First-principles data

crystal; symmetry; case; functional; strain energy per atom [meV/atom]; σ (uniaxial, tension positive) [GPa]
Ga2MoWO8F2; P-4m2; under uniaxial strain of -0.8% in the [100] direction; DFT-r2SCAN; 0.499; -1.523